Calculations on the Pt_{Si} defect in 4H-SiC (4H polytype, charge -1, spin 3/2, on the hexagonal site of Si, about C3v symmetry, nucleus: C with 3 Si at 1.84 Å and 1 Pt at 2.07 Å, 2.07 Å from the atom with the most spin, mean of 3 alike) with HSE yield an isotropic ¹³C hyperfine coupling constant of 8.96 MHz, a ¹³C anisotropic hyperfine parameter b (A∥ = a + 2b) of 6.48 MHz, a net spin within the atom's Voronoi cell of 0.281 electrons, an atomic s spin population ρ_s (PAW sphere) of 0.008 electrons and a p-projected spin magnetization within the atom's PAW sphere of 0.134 electrons.